Simulation summary

formula, case, theory, remark, result
splitting of surface-bound N₂H₄ into 2 surface-bound NH₂ fragments on molybdenum(110) with a pre-existing oxygen coverage of 8.0 atoms per nm², supercell area of 1.12 nm², harmonic transition-state theory on rev-vdW-DF2, this method missed its lab check on clean surfaces' barriers, "log10 kf(200 °C) in s⁻¹ 7.6; log10 kf(300 °C) in s⁻¹ 8.5; log10 kf(400 °C) in s⁻¹ 9.2; log₁₀(k_−1/s⁻¹), reverse step, per site with θ = 1 for each reacting adsorbate, T = 300 °C -11.1"
surface reaction RuCl(ads) → Ru(ads) + Cl(ads) on Ru(0001), -, harmonic transition-state theory on rev-vdW-DF2, this method missed its lab check on barriers, "log10 kf(200 °C) in s⁻¹ 7.8; log10 kf(300 °C) in s⁻¹ 8.6; log10 kf(400 °C) in s⁻¹ 9.1; log₁₀(k_−1/s⁻¹), reverse step, per site with θ = 1 for each reacting adsorbate, T = 300 °C 8.0"
reaction cyclo[C(CH2CH3)(SiH3)CHCHCHCH]* → cyclo[C(CH2CH3)(SiH2)CHCHCHCH]* + H* on Ni/Si-terminated NiSi(010) (axes b < a < c), -, harmonic transition-state theory on r2SCAN+rVV10//rev-vdW-DF2, the same calculation in rev-vdW-DF2 missed its lab check on barriers, "log10 kf(200 °C) in s⁻¹ 12.4; log10 kf(300 °C) in s⁻¹ 12.5; log10 kf(400 °C) in s⁻¹ 12.6; log₁₀(k_−1/s⁻¹), reverse step, per site with θ = 1 for each reacting adsorbate, T = 300 °C 7.6; log10 of the reaction probability per incident gas molecule at 300 °C 0.0"
the reaction Ir(acac)(CO)2* → Ir(CH3C(O)CC(CH3)O)(CO)2* + H* on Ir(111), acac: acetylacetonate, harmonic transition-state theory on RPBE//rev-vdW-DF2, -, "log10 kf(200 °C) in s⁻¹ -2.5; log10 kf(300 °C) in s⁻¹ 0.1; log10 kf(400 °C) in s⁻¹ 1.9; log₁₀(k_−1/s⁻¹), reverse step, per site with θ = 1 for each reacting adsorbate, T = 300 °C 2.6; log10 of the reaction probability per incident gas molecule at 300 °C -10.3"
the reaction Al(CH3)3Cl* → Al(CH3)2Cl* + CH3* on Al-terminated Al3Ta(110), -, harmonic transition-state theory on optB88-vdW//rev-vdW-DF2, the same calculation in rev-vdW-DF2 missed its lab check on barriers; an earlier saddle may be higher, "log10 kf(200 °C) in s⁻¹ 9.1; log10 kf(300 °C) in s⁻¹ 9.8; log10 kf(400 °C) in s⁻¹ 10.2; log₁₀(k_−1/s⁻¹), reverse step, per site with θ = 1 for each reacting adsorbate, T = 300 °C 5.8"
NH₃(a) → NH₂(a) + H(a) on CoSi₂(110)-Co/Si, -, harmonic transition-state theory on r2SCAN+rVV10//rev-vdW-DF2, the same calculation in rev-vdW-DF2 missed its lab check on barriers, "log10 kf(200 °C) in s⁻¹ 4.1; log10 kf(300 °C) in s⁻¹ 5.5; log10 kf(400 °C) in s⁻¹ 6.5; log₁₀(k_−1/s⁻¹), reverse step, per site with θ = 1 for each reacting adsorbate, T = 300 °C 1.5; log10 of the reaction probability per incident gas molecule at 300 °C -0.8"
cyclo[CCH(O)CH₂CH₂CCHCH₂CH]* + * → cyclo[CCH(O)CH₂CH₂CCHCHCH]* + H* over Rh(211), -, harmonic transition-state theory on r2SCAN+rVV10//rev-vdW-DF2, the same calculation in rev-vdW-DF2 missed its lab check on barriers; the slab's lower magnetic state isn't used, "log10 kf(200 °C) in s⁻¹ 9.2; log10 kf(300 °C) in s⁻¹ 9.8; log10 kf(400 °C) in s⁻¹ 10.3; log₁₀(k_−1/s⁻¹), reverse step, per site with θ = 1 for each reacting adsorbate, T = 300 °C 2.0"
the reaction SiHI* → SiI* + H* on Si/Ti-terminated C54-TiSi2(131) (axes a < b < c), -, harmonic transition-state theory on r2SCAN+rVV10//rev-vdW-DF2, the same calculation in rev-vdW-DF2 missed its lab check on barriers, log10 kf(200 °C) in s⁻¹ 6.1; log10 kf(300 °C) in s⁻¹ 7.4; log10 kf(400 °C) in s⁻¹ 8.3
Ta(NH₃)Br₅(ads) → Ta(NH₂)Br₅(ads) + H(ads) on ε-TaN(101̄1) (N termination), -, harmonic transition-state theory on optB88-vdW//rev-vdW-DF2, the same calculation in rev-vdW-DF2 missed its lab check on barriers, "log10 kf(200 °C) in s⁻¹ 10.6; log10 kf(300 °C) in s⁻¹ 10.9; log10 kf(400 °C) in s⁻¹ 11.2; log₁₀(k_−1/s⁻¹), reverse step, per site with θ = 1 for each reacting adsorbate, T = 300 °C -2.2"
"CH₂NH* dissociation to CH₂N* + H* on the (110) face of the γ phase of TiAl, Al-terminated", -, harmonic transition-state theory on rev-vdW-DF2, this method missed its lab check on barriers, "log10 kf(200 °C) in s⁻¹ 9.9; log10 kf(300 °C) in s⁻¹ 10.6; log10 kf(400 °C) in s⁻¹ 11.1; log₁₀(k_−1/s⁻¹), reverse step, per site with θ = 1 for each reacting adsorbate, T = 300 °C 0.2; log10 of the reaction probability per incident gas molecule at 300 °C 0.0"
the reaction CH3CH(CH)NC(CH3)NCH(CH3)CH3* + O* → CH3CH(CH)NC(CH3)NCH(CH2)CH3* + OH* on Co(0001), -, harmonic transition-state theory on RPBE//rev-vdW-DF2, -, "log10(kf/s⁻¹) at 200 °C, per site at unit coverages -2.1; log10(kf/s⁻¹) at 300 °C, per site at unit coverages 0.4; log10(kf/s⁻¹) at 400 °C, per site at unit coverages 2.3; log₁₀(k_−1/s⁻¹), reverse step, per site with θ = 1 for each reacting adsorbate, T = 300 °C 5.8"